Task: estimate the r²SCAN+SOC result for p-type conduction in Mg4Se3S (Pm-3m).
Answer: S (600 K, doping 1e+18 cm⁻³) 680 μV K⁻¹, S (600 K, doping 1e+19 cm⁻³) 483 μV K⁻¹, S (600 K, doping 1e+20 cm⁻³) 290 μV K⁻¹ and S (600 K, doping 1e+21 cm⁻³) 132 μV K⁻¹

Task: estimate the r²SCAN+U result for LiLa2FeO6 (R-3).
Answer: root mean square atomic displacement (Li, ∥ c, 298 K) 0.099 Å, u_rms,⊥c(Li, 298 K) 0.103 Å, root mean square atomic displacement (La, ∥ c, 298 K) 0.074 Å, u_rms,⊥c(La, 298 K) 0.078 Å, root mean square atomic displacement (Fe, ∥ c, 298 K) 0.057 Å and u_rms,⊥c(Fe, 298 K) 0.059 Å

Q: What does r²SCAN+rVV10 give for tetragonal CsAuCl3 perovskite (remark: without LO-TO splitting)?
A: The highest-frequency Γ mode without LO–TO splitting is 330 cm-1.

Task: estimate the DFT-r2SCAN result for TiRuTe (F-43m).
Answer: Kurtz–Perry effective second-harmonic generation coefficient dKP 27.1 pm/V, maximum SHG coefficient d for parallel pump and harmonic polarizations 37.1 pm/V, n 4.147 and nonlinear optical Miller delta δM 0.006 pm/V